HfV6P4 (space group P-6m2) was studied in optB88-vdW (remark: doubtful: the average over energy may be far from the value at the Fermi level itself, and can even change the other way), where its density of states within about 0.4 eV of the Fermi level equals 0.857 states/eV per atom.
Within optB88-vdW, a neutral tin self-interstitial (Sn_i) in orthorhombic SnIr2La5 (space group No. 69) (32-atom simulation cell) is found to have a density of states within about 0.4 eV of the Fermi level of 0.898 states/eV per atom.
Within r²SCAN+SOC, hexagonal AuLaSi (space group No. 194) is found to have a density of states within about 0.4 eV of the Fermi level of 0.494 states/eV per atom.
Within HSE06, a neutral Ge vacancy (next to 2 Ge, 1 Mo and 5 Pt) in MoPt2SiGe2 (space group Pmc21) (24-atom cell) is found to have a density of states within about 0.4 eV of the Fermi level of 0.225 states/eV per atom.